amorphous mixed oxide of indium, gallium and zinc in the atomic proportions 1:3:6, Zn atom (bonded to 4 O; 1.72 Å from the defect) at an O vacancy (charge +2; the missing O was bonded to 1 Ga and 3 Zn; nearest metals Zn at 1.7 Å, Ga at 2.3 Å, Ga at 2.6 Å, Zn at 2.8 Å and Zn at 2.8 Å) by LAK on r²SCAN geometries (remark: such values missed their lab check; a learned potential made the glass; includes a lasting rearrangement of the glass) => ⁶⁷Zn quadrupole coupling C_Q (eQV_zz/h) 39.1 MHz